First-principles data

Task: estimate the HSE06 result for Cd substituting for Ga in TlSe-type InGaTe2 (I4/mcm) (1 in 8) (remark: doubtful: it includes the strain energy of another functional's geometry).
Answer: substitutional energy 0.3 eV

Task: estimate the r2SCAN+SOC result for a neutral Sc-on-Au antisite defect (Sc_Au) in ScAu4Zn3 (P4/mmm) (32-atom cell).
Answer: N(E) within ~0.4 eV of E_F 0.367 states/eV per atom

Task: estimate the r2SCAN result for ordered TiTa0.5Nb1.5Mo5 (Pmmm).
Answer: volume 16 A^3/atom

Q: What does r2SCAN give for substitutional As on the P site (As_P) in Sr2CuP2O8 (C2/m) (1 in 4) (remark: not the ground state)?
A: The net spin magnetic moment per cell is 2 μ_B and the maximum atom-resolved spin moment is 0.698 μ_B.

Task: estimate the PBEsol result for Ag5Sn2 (P-1).
Answer: N(E) within ~0.4 eV of E_F 0.305 states/eV per atom

Q: What does r2SCAN give for substitutional As on the In site (As_In) in Cu3Au-type Pt3In (6.25% As)?
A: The N(E) within ~0.4 eV of E_F is 0.645 states/eV per atom.

Task: estimate the HISS result for Zr2AuAg (I4/mmm).
Answer: N(E) within ~0.2 eV of E_F 0.862 states/eV per atom and average electron speed at the Fermi level 5.681 10⁵ m/s

Task: estimate the rVV10 result for RuPdPtO6 (P312).
Answer: N(E) within ~0.4 eV of E_F 0.430 states/eV per atom, spin polarization around the Fermi energy -71.68 %, Voigt–Reuss–Hill shear modulus 40.20 GPa, isotropic Young's modulus in the Voigt–Reuss–Hill (VRH) scheme 103.0 GPa, highest phonon frequency at q = 0 for the cell used in the calculation 551.4 cm^-1 and maximum atom-resolved spin moment 1.188 μ_B

Q: What does r2SCAN give for NiAu2Zn3 (110) (P4/mmm) (8.5 Å film) (remark: doubtful)?
A: The N(E) within ~0.2 eV of E_F is 0.387 states/eV per atom.

Q: What does r2SCAN give for Pt4Ag (001) (C2/m) (12.0 Å film)?
A: The E_vac − E_F is 5.7 eV.

Task: estimate the HISS result for Ti2Te3 (100) (C2/m) (6.0 Å film) (remark: doubtful: it includes the strain energy of another functional's geometry).
Answer: specific surface energy 0.0 J m-2

Q: What does PBEsol give for YSi2TaO8 (I-4m2)?
A: The mean high-frequency relative permittivity is 4.191, the static refractive index n(0) averaged over directions is 2.047 and the signed birefringence (n_ε − n_ω) is 0.082.

Task: estimate the SevenNet-0 (machine-learned potential) result for a neutral B vacancy defect (Vac_B) in Ti2Ir6B (P4/mmm) (36-atom cell, from the pure elements).
Answer: formation energy -0.3 eV

Q: What does r2SCAN give for Ag3Cu (100) (P4/nmm) (4.3 Å film)?
A: The specific surface energy is 1.2 J m-2.

Q: What does HSE06 give for ordered Ta0.5Nb0.5C (001) (I41/amd) (6.7 Å film) (remark: doubtful: it includes the strain energy of another functional's geometry)?
A: The specific surface energy is 1.7 J m-2.

Q: What does r2SCAN give for LaCuZnGa2 (I-4m2)?
A: The N(E) within ~0.2 eV of E_F is 0.378 states/eV per atom.